DFT results

Crystal  Space group  measured  Functional  Rigidity modulus [GPa]  Modulus of elasticity [GPa]  Lateral contraction ratio ν  Crystal density [g cm⁻³]  Bulk modulus −V(∂P/∂V) [GPa]  Elastic anisotropy (universal index)
ZnIr3Hf4  I4/mmm, No. 139  -  r2SCAN  52.3  142  0.36  15.8  163  0.26
Cu6Au5Ga  Cmmm  -  r2SCAN  32.8  91.8  0.40  13.9  152  1.8
Rh2MgYSi2  P-3m1, No. 164  -  r2SCAN  66.6  169  0.27  6.18  121  0.66
PdCo3Sb8  P2/m, No. 10  -  r2SCAN  51.9  133  0.28  8.27  99.9  3.5
WRb2Br2Cl4  I4/mmm, No. 139  -  r2SCAN+U+rVV10  9.6  24.5  0.27  4.18  17.6  0.45
Ti3Ir2CuGa2Al  Amm2  -  r2SCAN  93.5  239  0.28  9.48  178  0.04
Hf2Pd3Cu3  R32  -  r2SCAN  31.0  87.6  0.41  11.9  169  11
ScCoCa3O6  R-3c, No. 167  -  r2SCAN+U  86.0  215  0.25  4.19  141  0.38
Al3Au2RhZr2Hf  Amm2, No. 38  -  r2SCAN  72.9  189  0.29  9.65  153  0.41
Y5Zr  Cm  -  r2SCAN  29.6  73.2  0.24  4.71  46.0  0.06
Ag3Mg4  R-3, No. 148  -  r2SCAN  30.4  78.9  0.30  5.40  64.7  3.2
SiS2  I212121, No. 24  SiS2 (orthorhombic, Ibam): density = 2.02 g/cm³  r2SCAN  22.4  55.6  0.24  2.37  30.8  4.0
Sn4AgPd3Y2  P-4m2, No. 115  -  r2SCAN  23.1  64.3  0.39  8.20  97.3  0.43
SrGeOS  Pbcm, No. 57  -  r2SCAN  24.9  63.3  0.27  3.97  44.7  1.9
layered double perovskite CdCs4Sb2Cl12  -  -  r2SCAN+rVV10  9.4  24.0  0.28  3.66  18.4  0.09
GaNiBO4  Cmcm, No. 63  -  r2SCAN+U  92.0  240  0.30  5.40  196  0.78
Cs7Fe4S8  Cc  -  r2SCAN+rVV10  8.3  22.1  0.33  3.97  22.1  1.6
SrGa2Ge2O8  P21/c  -  r2SCAN  29.1  76.8  0.32  4.33  69.2  0.60
Ti2Se  Pnnm, No. 58  -  r2SCAN  76.2  192  0.26  5.96  133  0.19
AgPt5Sc4  P4/mmm, No. 123  -  r2SCAN  54.5  146  0.34  12.1  155  0.91
Sr3Cr2TiO9  C2  -  r2SCAN+U  120  296  0.23  5.42  186  0.01
Zn3Rh4Si  I4/mmm, No. 139  -  r2SCAN  95.5  249  0.30  10.1  213  0.09
ordered Zr0.25Ti0.75As  P3m1, No. 156  -  r2SCAN  76.6  191  0.25  6.14  126  0.67
ordered Ba0.5Sr0.5Pt  P-6m2, No. 187  -  r2SCAN  22.3  59.3  0.33  8.79  56.0  0.28
Al2Ir2CoFeV2  P-4m2, No. 115  -  r2SCAN  100  260  0.30  10.4  212  0.90
Pd3NiZr3As4  Pm, No. 6  -  r2SCAN  58.6  154  0.31  8.07  135  0.17
In2BiTe4  P4/nnc, No. 126  -  r2SCAN+rVV10  14.1  34.0  0.21  6.24  18.8  0.31
Au2RhY  I4/mmm, No. 139  -  r2SCAN  52.0  139  0.34  13.4  141  0.71
CuPdGe  C2/m, No. 12  -  r2SCAN  33.9  93.7  0.38  9.33  124  4.4
FeCrNb  Imma, No. 74  -  r2SCAN  79.4  209  0.32  8.12  189  0.10
Au2BaGeS4  I222, No. 23  -  r2SCAN+rVV10  11.9  32.4  0.36  6.17  35.8  1.9
PdSiF6  R-3  -  r2SCAN  31.1  74.1  0.19  4.43  37.9  4.8